First-principles data

crystal  symmetry  system  method  remark  defect formation enthalpy ΔHf [eV]
ordered Ba0.5Sr0.5Ga2O4  Imm2, orthorhombic  neutral v_O defect (site 1 of 3), 28-atom supercell, referenced to the pure elements  PBEsol  -  3.93
CsGeO6I  P312, trigonal  neutral v_O defect, 27-atom supercell, referenced to the pure elements  HSE06  -  1.42
LiH2AsOF6  Imma, orthorhombic  neutral v_F defect (site 1 of 2), 44-atom supercell, referenced to the pure elements  OFR2  doubtful: it includes the strain energy of another functional's geometry  3.70
aluminum tin tungsten oxide (Al2SnWO8)  Cm, monoclinic  neutral v_Al defect (site 2 of 2), 36-atom supercell, referenced to the pure elements  HSE06  doubtful: it includes the strain energy of another functional's geometry  13.97
Ti-Pd compound TiPd3  I4/mmm, tetragonal  neutral v_Pd defect (site 1 of 2), Pd-rich limit, 32-atom supercell  PBEsol  -  1.86
Ag-Cu-In compound Ag12CuIn3  P4/mmm, tetragonal  neutral v_Ag defect (site 1 of 5), 32-atom supercell, referenced to the pure elements  r2SCAN  -  0.63
Pt5S5Se4Te  P3m1  neutral Pt-on-Se antisite (site 3 of 4), 45-atom cell, from the pure elements  SevenNet-0 (machine-learned potential)  doubtful: it includes the strain energy of another functional's geometry  0.98
Zr2RhNiCu2In2  P-4m2  neutral Rh vacancy, 32-atom cell, from the pure elements  SevenNet-l3i5 (machine-learned potential)  -  1.62
Ti-In compound Ti3In  Pm-3m, cubic  neutral Ti_In defect, In-rich limit, 32-atom supercell  MS-B86bl  doubtful: it includes the strain energy of another functional's geometry  1.11
ScHfN  P3m1  neutral Hf vacancy, 27-atom cell, from the pure elements  HSE06  doubtful: it includes the strain energy of another functional's geometry  3.20
Sr3AsClBr2  P4/mmm, tetragonal  neutral Br_Cl defect, 28-atom supercell, referenced to the pure elements  HSE06  doubtful: it includes the strain energy of another functional's geometry  0.31
Cd6SSe5  P31m  neutral S-on-Se antisite (site 1 of 2), 36-atom cell, from the pure elements  r²SCAN+D4  doubtful: it includes the strain energy of another functional's geometry  -0.17
sodium actinium bismuth selenide (Na2AcBiSe4)  P2/m, monoclinic  neutral Na_Bi defect, 32-atom supercell, referenced to the pure elements  MACE-MPA-0+D3(BJ) (machine-learned potential)  -  0.19
Co4Ni3  P63/m  neutral Ni vacancy, 28-atom cell, Ni-rich  PBEsol  -  1.86
Mg2Cd3Zn3O8  Pm  neutral Zn-on-Mg antisite (site 1 of 2), 32-atom cell, from the pure elements  PBEsol  -  2.40
ordered Mg0.625Zn0.375O  P2/m, monoclinic  neutral v_Mg defect (site 2 of 3), 32-atom supercell, referenced to the pure elements  MACE-MPA-0 (machine-learned potential)  -  6.48
Sc2CoNiGa10  P4/mmm  neutral Ga vacancy (next to 7 Ga, 2 Ni and 2 Sc), 28-atom cell, from the pure elements  TM  doubtful: it includes the strain energy of another functional's geometry  1.45
hafnium vanadium gallium nitride (HfVGaN)  P-3m1, trigonal  neutral Hf_Ga defect, 32-atom supercell, referenced to the pure elements  PBEsol  -  1.21
Sc5Fe2Cu  Fmmm  neutral Sc vacancy (5-fold site), 32-atom cell, from the pure elements  vdW-DF-C09  doubtful: it includes the strain energy of another functional's geometry  2.95
strontium calcium silicide (SrCaSi)  F-43m, cubic  neutral v_Si defect, 24-atom supercell, referenced to the pure elements  SOGGA  -  1.45
Sc-Zr-Zn compound ScZr4Zn5  P4/mmm, tetragonal  neutral Zr_Sc defect, 40-atom supercell, referenced to the pure elements  r²SCAN+SOC  doubtful: it includes the strain energy of another functional's geometry  0.19
SbGaTe3  P-1, triclinic  neutral Sb_Te defect (site 2 of 3), 30-atom supercell, referenced to the pure elements  PET-OMAD-S (machine-learned potential)  doubtful: it includes the strain energy of another functional's geometry  0.67
Li3Tl  Fm-3m  neutral Li vacancy (next to 4 Li and 4 Tl), 32-atom cell, Li-rich  BLYP  doubtful: it includes the strain energy of another functional's geometry  0.74
MoSiC2  R3m  neutral Si vacancy, 28-atom cell, from the pure elements  r2SCAN  -  3.46
barium zinc silicide (Ba3Zn4Si4)  Immm, orthorhombic  neutral v_Zn defect (3-fold site), 33-atom supercell, referenced to the pure elements  r2SCAN  -  1.32
Nb-In compound Nb2In  I4/mmm, tetragonal  neutral v_In defect, Nb-rich limit, 27-atom supercell  HSE06  doubtful: it includes the strain energy of another functional's geometry  3.46
cadmium palladium oxide (CdPd3O4)  Pm-3n, cubic  neutral v_Pd defect, 32-atom supercell, referenced to the pure elements  PBEsol  -  1.06
SrPtH4  Immm  neutral Pt vacancy, 36-atom cell, from the pure elements  HSE06  doubtful: it includes the strain energy of another functional's geometry  3.65
Ga7As5Sb2  Imm2, orthorhombic  neutral Sb_As defect (site 3 of 3), 28-atom supercell, referenced to the pure elements  r2SCAN  -  0.53
ordered IrGa0.2Al0.8  P4/mmm, tetragonal  neutral v_Ir defect (site 2 of 3), 40-atom supercell, referenced to the pure elements  HSE06  doubtful: it includes the strain energy of another functional's geometry  1.71
U-Rh-Sn compound URhSn  P-62m, hexagonal  neutral v_Rh defect (next to 3 Sn and 6 U), 27-atom supercell, referenced to the pure elements  r2SCAN  doubtful: it includes the strain energy of another functional's geometry  2.20
V-Fe-Co-Ga compound VFeCoGa  F-43m, cubic  neutral Va_Ga defect, 32-atom supercell, referenced to the pure elements  r2SCAN  doubtful  2.97